DFT results

crystal  case  method  remark  result
amorphous GeSe2  one CH4 molecule, at one cell's bottleneck, centred 2.13 Å from the nearest atom of the undisturbed glass, closest contact H to Se 2.56 Å  transition-state theory on r²SCAN+rVV10  not checked against measurements; a learned potential made the glass; uncertain by an order of magnitude or more; a real film may be far more permeable  log10 of that cell's dilute-gas permeability in mol/(m s Pa) at 25 °C -30.0; log10 of that cell's dilute-gas permeability in mol/(m s Pa) at 200 °C -24.3; log10 of that cell's dilute-gas permeability in mol/(m s Pa) at 400 °C -21.4
a-Na₂Si₂O₅  one Ar atom, at one cell's bottleneck, in a ring of 3 Na, 3 Si and 6 O atoms, centred 1.04 Å from the nearest atom of the undisturbed glass, closest contact Ar to Na 2.58 Å  transition-state theory on r²SCAN+rVV10  not checked against measurements; a learned potential made the glass; bonds of the glass change; uncertain by an order of magnitude or more; a real film may be far more permeable  log10 of that cell's dilute-gas permeability in mol/(m s Pa) at 25 °C -44.0; log10 of that cell's dilute-gas permeability in mol/(m s Pa) at 200 °C -33.0; log10 of that cell's dilute-gas permeability in mol/(m s Pa) at 400 °C -27.4
borosilicate glass (BSG) with 4 B atoms per 15 Si atoms (Si₃₀B₈O₇₂ cell)  one H2O molecule, at one cell's bottleneck, in a ring of 6 Si, 2 B and 8 O atoms, centred 2.18 Å from the nearest atom of the undisturbed glass, closest contact H to O 1.62 Å  transition-state theory on r²SCAN+rVV10  not checked against measurements; the glass is a bond-switching model; uncertain by an order of magnitude or more; a real film may be far more permeable  log10 of that cell's dilute-gas permeability in mol/(m s Pa) at 200 °C -20.7; log10 of that cell's dilute-gas permeability in mol/(m s Pa) at 400 °C -19.2; log10 of that cell's dilute-gas permeability in mol/(m s Pa) at 900 °C -17.6
a-Zr₂Al₂O₇  one Ar atom, at one cell's bottleneck, in a ring of 4 Al, 1 Zr and 5 O atoms, centred 2.17 Å from the nearest atom of the undisturbed glass, closest contact Ar to O 2.39 Å  transition-state theory on r²SCAN+rVV10  not checked against measurements; a learned potential made the glass; bonds of the glass change; a lower path may be missing; uncertain by an order of magnitude or more; a real film may be far more permeable  log10 of that cell's dilute-gas permeability in mol/(m s Pa) at 25 °C -103.6; log10 of that cell's dilute-gas permeability in mol/(m s Pa) at 200 °C -70.7; log10 of that cell's dilute-gas permeability in mol/(m s Pa) at 400 °C -54.0
a-Y₂Si₂O₇  one Ar atom  transition-state theory on PBE0-D3(BJ) on r²SCAN+rVV10 geometries  not checked against measurements; a learned potential made the glass; uncertain by an order of magnitude or more; a real film may be far more permeable; in some cells one of the path's saddles is unconfirmed, so the barrier may be too low, or a lower path may be missing  dilute-gas permeability at 25 °C (log10 of the value in mol/(m s Pa), median of 5 cells) -79.6; dilute-gas permeability at 200 °C (log10 of the value in mol/(m s Pa), median of 5 cells) -55.5; dilute-gas permeability at 400 °C (log10 of the value in mol/(m s Pa), median of 5 cells) -43.2; dilute-gas permeability at 900 °C (log10 of the value in mol/(m s Pa), median of 5 cells) -30.8
a-As₂Se₃  one triplet O2 molecule  transition-state theory on r²SCAN on r²SCAN+rVV10 geometries  not checked against measurements; a learned potential made the glass; the search can miss sites where the gas takes an electron or reacts; uncertain by an order of magnitude or more; a real film may be far more permeable; in some cells a lower path may be missing, or the top is approximate, as no saddle converged, or what the saddle joins is unconfirmed, or the barrier is only a lower bound for its path, or one of the path's saddles is unconfirmed, so the barrier may be too low  dilute-gas permeability at 25 °C (log10 of the value in mol/(m s Pa), median of 5 cells) -31.0; dilute-gas permeability at 200 °C (log10 of the value in mol/(m s Pa), median of 5 cells) -25.0; dilute-gas permeability at 400 °C (log10 of the value in mol/(m s Pa), median of 5 cells) -21.9
a-InGaZnO₄  one Ne atom, at one cell's bottleneck, in a ring of 2 Ga, 1 In, 2 Zn and 5 O atoms, centred 0.91 Å from the nearest atom of the undisturbed glass, closest contact Ne to Zn 2.15 Å  transition-state theory on r²SCAN+rVV10  not checked against measurements; a learned potential made the glass; bonds of the glass change; the top is approximate, as no saddle converged; uncertain by an order of magnitude or more; a real film may be far more permeable  log10 of that cell's dilute-gas permeability in mol/(m s Pa) at 25 °C -49.5; log10 of that cell's dilute-gas permeability in mol/(m s Pa) at 200 °C -36.2; log10 of that cell's dilute-gas permeability in mol/(m s Pa) at 400 °C -29.5